optB88-vdW//rev-vdW-DF2 predicts that the reaction Ru(PhEt)(chd)* + O* → Ru(chd)* + cyclo[C(CH2CH3)(O)CHCHCHCHCH]* on Ru(0001) precovered with 7.5 O per nm² (1.59 nm² cell, PhEt: ethylbenzene, chd: 1,3-cyclohexadiene) (remark: the same calculation in rev-vdW-DF2 missed its lab check on clean surfaces' barriers; only an estimate, as no saddle converged) has an Ea relative to separately adsorbed reactants of 1.70 eV.